Crystal & Space group & System & Functional & Volume per atom [Å³ per atom] \\
\hline
HgPbSe2 & P-4m2 & +3% biaxial strain in the (110) plane & mBEEF & 34.9 \\
Mg$_{3}$AsCl$_{3}$ & Pm$\bar{3}$m & - & N12 & 20.4 \\
AlSc$_{2}$N$_{3}$ & Immm & - & r²SCAN & 10.5 \\
AgYTe$_{2}$ & C2/m & - & r²SCAN & 28.9 \\
AuCN (gold(I) cyanide) & R3m & - & rVV10 & 18.8 \\
RhAlH$_{6}$ & R$\bar{3}$m & - & PET-OMat-S (machine-learned potential) & 6.9 \\
SrSn5Te6 & C2/m & - & PET-OMat-S (machine-learned potential) & 34.0 \\
Bi$_{5}$Ti$_{2}$O$_{12}$ & C2/m & - & BEEF-vdW & 14.7 \\
MgZnSSe & R3m & +1.5% biaxial strain in the (10-10) plane & r²SCAN & 23.1 \\
AuMgBa$_{2}$ & P3m1 & - & WC & 39.2 \\
InAlMg$_{6}$ & P4/mmm & - & HSE06 & 21.7 \\
GaInMn$_{6}$C$_{2}$ & Fm$\bar{3}$m & +2% [001] uniaxial strain & r²SCAN & 13.2 \\